First-principles data

According to r²SCAN, a slab cut parallel to the (101) plane of Fe₃Pt₂Pd (~10 Å thick ({301} of the parent tetragonal lattice), outermost Pt replaced by Mn) has a net spin moment of 2.1 μB per atom. At the PET-OMat-S (machine-learned potential) level, the (100) surface of PuSbTe [P4/nmm] (8.5 Å film) shows an E_surf of 0.7 J/m². At the HSE level, a neutral Na-on-Tl antisite in Na2LiTlCl6 [R3] (40-atom cell, from the pure elements) (remark: doubtful: it includes the strain energy of another functional's geometry) shows a ΔE_f of 1.5 eV. According to HSE, Se_P in B₄N₃P [Amm2] (sublattice concentration 1/8) (remark: doubtful: it includes the strain energy of another functional's geometry) has a substitution energy of 3.9 eV. At the r²SCAN level, V_Co⁰ (next to 8 Co and 4 Ti) in TiIrCo₆ [P4/mmm] (32-site supercell) (remark: doubtful) shows a N(E) within ~0.4 eV of E_F of 0.824 states/eV per atom, a spin polarisation in the vicinity of the Fermi level of -52.86 %, a total spin magnetic moment of the cell of 38.37 μB and a maximum spin magnetic moment on a single atom of 1.897 μB. According to GGA-PBEsol, Co_In (site 1 of 2) in InSb-IV [Cmcm] (sublattice concentration 1/12) has a ⟨d_NN⟩ (dopant site, 8-fold coordination) of 2.849 Å and a volume change per atom of -1.667 %. At the GGA-PBEsol level, Ru substituting for Pd in PdAl2 [Fm-3m] (1 in 16) shows a N(E) within ~0.4 eV of E_F of 0.376 states/eV per atom. According to EAM (force field), the (101) facet of Ag₅Cu₄ [I4/mmm] (11.3 Å slab) has an E_surf of 1.3 J/m². According to r²SCAN, MnNiCu₂ [I4/mmm] has a N(E) within ~0.4 eV of E_F of 0.420 states/eV per atom, a spin polarisation in the vicinity of the Fermi level of -21.98 % and a maximum spin magnetic moment on a single atom of 3.828 μB. At the GGA-PBEsol level, the (100) surface of Zr2PdGe2 [P4/mbm] (13.2 Å film) shows a work function Φ of 3.5 eV. According to PBEsol+DMFT, Nb₂FeB₂ [P4/mbm] has a computed band gap of 0.0 eV. According to GGA-PBEsol, V_In⁰ (site 2 of 3) in In₃GaAl₃N₇ [R3m] (42-site supercell) (remark: doubtful: the moment doesn't fit the electron count, so bands are partly filled on this k-mesh) has a computed energy of the lowest unoccupied state relative to the highest occupied state of 0.000 eV. At the v2-sregTM level, the (111) facet of Rh₃Ni [Pm3̄m] (10.7 Å slab) shows a net spin moment of 0.7 μB per atom. According to GGA-PBEsol, NiBi₄ [P4/nbm] has an average volume per atom of 26 Å3/atom. At the rev-vdW-DF2 level, Hf_Ti⁰ in ordered Hf₀.₅Ti₀.₅N [P6₃/mmc] (32-site supercell) shows a N(E) within ~0.4 eV of E_F of 0.140 states/eV per atom. According to HSE, Cd₃S₂Te [P3m1] has an average volume per atom of 29 Å3/atom. According to HSE12s+SOC, the (100) facet of BaAu₂GaGe [P4/nmm] (9.2 Å slab) has a N(E) within ~0.2 eV of E_F of 0.467 states/eV per atom. According to r²SCAN, Sb substituting for Pd in TiPdGe [P-62m] (1 in 9) has a cell parameter a of 6.632 Å, a unit-cell edge length c of 3.789 Å, a ⟨d_NN⟩ (dopant site, 4-fold coordination) of 2.771 Å and a volume change per atom of 2.447 %. At the LDA level, MgCd₂Y₃PtCu₂ [Amm2] (remark: doubtful: it includes the strain energy of another functional's geometry) shows a ΔH_f of -0.4 eV/atom. According to HSE, the (101̄0) facet of ScNiSn [P6̄2m] (6.2 Å slab) has a work function Φ of 3.7 eV. According to vdW-DF3-opt2, Hf substituting for Sb in Cu3SbSe4 [I-42m] (1 in 4) has a N(E) within ~0.4 eV of E_F of 0.425 states/eV per atom. According to HSE06+D3(BJ), P substituting for Se (site 3 of 3) in Hf3Sn2S7Se3 [P3m1] (1 in 9) (remark: doubtful) has a computed largest energy gap near the Fermi level of 0.755 eV. At the HSE level, ordered BeMg₂Te₁.₅SeS₀.₅ [Cm] shows an average volume per atom of 26 Å3/atom. According to r²SCAN+D3(BJ), a 2D form of Hf₂Sn₂PtSe₁₀ has a valence band maximum below the vacuum level of 6.0 eV.